First-principles data

Q: What does r2SCAN give for an In atom (bonded to 5 O; 2.67 Å from the defect) at an O vacancy holding two H (charge +2; as one H on metal and a hydroxyl; the missing O was bonded to 1 In and 2 Zn; nearest metals Zn at 1.9 Å, In at 2.2 Å, Zn at 2.4 Å, In at 3.1 Å and Zn at 3.6 Å) in non-crystalline In–Ga–Zn oxide with [In]:[Ga]:[Zn] = 2:1:3 (remark: not checked against measurements; a learned potential made the glass; without the cell's charged background, about 0.2 eV higher per unit of positive charge; with the core hole its sign may differ)?
A: The In 1s binding energy shift in the initial-state approximation, relative to the In mean in the pristine film is 0.57 eV and the initial-state chemical shift of the In 1s XPS binding energy from the same atom's defect-free value is 0.36 eV.